Computed values

Crystal & Symmetry & Case & Method & Remark & Total (electronic + ionic) dielectric constant \\
\hline
MgZn3Se3Te & Amm2 & -1.5% biaxial strain in the (001) plane & r2SCAN meta-GGA & - & 9 \\
HfZr2O6 & Cm & - & DFT (PBEsol) & - & 23 \\
Ba2CuAuO4 & #12 & - & DFT (PBEsol) & doubtful & 21 \\
Ba2AgO2F & R-3m & - & DFT (PBEsol) & - & 12 \\